Task: estimate the DFT-PBEsol result for fcc tantalum.
Answer: density of states within about 0.2 eV of the Fermi level 1.203 states/eV per atom, mean Fermi velocity 5.711 10⁵ m/s and energy relative to the P42/mnm structure 253.2 meV/atom

Q: What does rSCAN give for AuGaNBr (R3m)?
A: The density of states within about 0.2 eV of the Fermi level is 0.317 states/eV per atom.

Q: What does revPBE give for PdAu (R-3m) (+1.5% biaxial strain in the (0001) plane)?
A: The density of states within about 0.2 eV of the Fermi level is 0.634 states/eV per atom, the mean Fermi velocity is 4.942 10⁵ m/s, the energy relative to the unstrained cell is 4.883 meV/atom and the mean in-plane stress, positive in tension is 2.873 GPa.

Task: estimate the SCAN result for SnTe2 (tin ditelluride) (#164).
Answer: density of states within about 0.2 eV of the Fermi level 0.503 states/eV per atom and mean Fermi velocity 10.15 10⁵ m/s

Q: What does optB88-vdW give for Pt6TiSi2 (platinum titanium silicide) (#189)?
A: The density of states within about 0.2 eV of the Fermi level is 0.259 states/eV per atom.

Q: What does PBE+D3(BJ) give for Ge2SSe3 (#156)?
A: The density of states within about 0.2 eV of the Fermi level is 0.215 states/eV per atom.

Q: What does DFT-PBEsol give for Cu2In3 (C2/m) (at 2.5 GPa)?
A: The density of states within about 0.2 eV of the Fermi level is 0.344 states/eV per atom.

Q: What does RPBE give for PtNi3Ge4 (platinum nickel germanide) (#123)?
A: The density of states within about 0.2 eV of the Fermi level is 0.590 states/eV per atom.

Q: What does r2SCAN+rVV10 give for B11 ZrAg (P4/nmm) (-1.5% biaxial strain in the (100) plane)?
A: The density of states within about 0.2 eV of the Fermi level is 0.541 states/eV per atom and the mean Fermi velocity is 4.976 10⁵ m/s.

Q: What does DFT-PBEsol give for VTaO4 (Cmmm)?
A: The density of states within about 0.2 eV of the Fermi level is 0.551 states/eV per atom, the spin polarisation near the Fermi level is 88.42 % and the largest spin moment on one atom is 1.672 μB.

Task: estimate the revPBE+U result for Mg2CrO4 (I4/mmm) (on the lattice of Cd2CrO4).
Answer: density of states within about 0.2 eV of the Fermi level 0.172 states/eV per atom, spin polarisation near the Fermi level 99.96 % and largest spin moment on one atom 2.110 μB

Task: estimate the PBE+D3(BJ) result for S3SeWZr (#156) (on the lattice of WMoS3Se) (remark: doubtful).
Answer: density of states within about 0.2 eV of the Fermi level 0.225 states/eV per atom

Task: estimate the DFT-r2SCAN result for TaWMoN3 (P3m1).
Answer: density of states within about 0.2 eV of the Fermi level 0.483 states/eV per atom

Q: What does DFT (LDA) give for Hf2CP (R-3m)?
A: The density of states within about 0.2 eV of the Fermi level is 0.300 states/eV per atom and the mean Fermi velocity is 6.940 10⁵ m/s.

Task: estimate the DFT-PBE result for the Ti-Mo-Co-Al compound TiMoCoAl (#47).
Answer: density of states within about 0.2 eV of the Fermi level 1.105 states/eV per atom and mean Fermi velocity 2.952 10⁵ m/s

Task: estimate the DFT-PBE result for the Pt-Pd-Fe compound Pt3PdFe3 (#146) (on the lattice of Co3PdFe3).
Answer: density of states within about 0.2 eV of the Fermi level 1.175 states/eV per atom, spin polarisation near the Fermi level -5.08 % and largest spin moment on one atom 2.397 μB

Task: estimate the DFT-PBEsol result for La2O5TeTi2 (#123).
Answer: density of states within about 0.2 eV of the Fermi level 0.423 states/eV per atom

Task: estimate the SCAN result for TiPt2Se6 (P-3m1).
Answer: density of states within about 0.2 eV of the Fermi level 0.226 states/eV per atom

Q: What does DFT-PBEsol give for Sn5Ge (tin germanide) (#22) (-1% biaxial strain in the (001) plane)?
A: The density of states within about 0.2 eV of the Fermi level is 0.440 states/eV per atom, the energy relative to the unstrained cell is 1.856 meV/atom and the mean in-plane stress, positive in tension is -1.089 GPa.

Q: What does DFT-PBE give for the Mn-Ga compound MnGa (#198)?
A: The density of states within about 0.2 eV of the Fermi level is 0.922 states/eV per atom, the spin polarisation near the Fermi level is -22.68 % and the largest spin moment on one atom is 2.349 μB.

Task: estimate the PW91 result for TaW4Ru3 (P4/mmm).
Answer: density of states within about 0.2 eV of the Fermi level 0.918 states/eV per atom

Task: estimate the DFT-PBEsol result for BP (Fm-3m).
Answer: density of states within about 0.2 eV of the Fermi level 0.375 states/eV per atom, mean Fermi velocity 11.00 10⁵ m/s and energy relative to the zinc blende structure 987.2 meV/atom

Task: estimate the DFT-PBEsol result for Ru3ZrN4 (C2/m).
Answer: density of states within about 0.2 eV of the Fermi level 0.586 states/eV per atom

Q: What does DFT (LDA) give for the Zr-Ni compound Zr2Ni (#140) (+2.4% biaxial strain in the (001) plane)?
A: The density of states within about 0.2 eV of the Fermi level is 1.058 states/eV per atom, the energy relative to the unstrained cell is 12.51 meV/atom and the mean in-plane stress, positive in tension is 4.667 GPa.

Task: estimate the DFT-PBEsol result for the W-Co compound WCo2 (#227).
Answer: density of states within about 0.2 eV of the Fermi level 1.598 states/eV per atom, spin polarisation near the Fermi level -10.59 % and largest spin moment on one atom 0.215 μB

Task: estimate the RPBE result for the Ti-Pt-Au compound Ti2PtAu (#123) (on the lattice of Ti2PtCu).
Answer: density of states within about 0.2 eV of the Fermi level 1.395 states/eV per atom

Task: estimate the DFT-PBE result for LiPbSi (P63/mmc) (remark: doubtful).
Answer: density of states within about 0.2 eV of the Fermi level 0.379 states/eV per atom

Task: estimate the revPBE result for WAs (tungsten arsenide) (#109).
Answer: density of states within about 0.2 eV of the Fermi level 0.611 states/eV per atom and mean Fermi velocity 4.209 10⁵ m/s

Task: estimate the DFT-PBEsol result for rock salt cadmium telluride (#225).
Answer: density of states within about 0.2 eV of the Fermi level 0.444 states/eV per atom and mean Fermi velocity 5.956 10⁵ m/s

Q: What does DFT-PBEsol give for TiNbC2 (R-3m)?
A: The density of states within about 0.2 eV of the Fermi level is 0.314 states/eV per atom, the mean Fermi velocity is 6.210 10⁵ m/s, the Drude plasma energy (mean over directions) is 5.751 eV, the Drude plasma energy (in the basal plane) is 5.703 eV, the Drude plasma energy (along c) is 5.846 eV and the resistivity times mean free path, ρλ (mean over directions) is 9.965 10⁻¹⁶ Ω m².

Task: estimate the DFT-PBEsol result for Ta2WMoP4 (tantalum tungsten molybdenum phosphide) (#25) (+1% uniaxial strain along [100], other dimensions held).
Answer: density of states within about 0.2 eV of the Fermi level 0.436 states/eV per atom, energy relative to the unstrained cell 1.447 meV/atom and uniaxial stress, positive in tension 3.185 GPa

Task: estimate the BLYP result for In5N2P3 (#8) (-3% biaxial strain in the (11-20) plane, other dimensions held).
Answer: density of states within about 0.2 eV of the Fermi level 0.074 states/eV per atom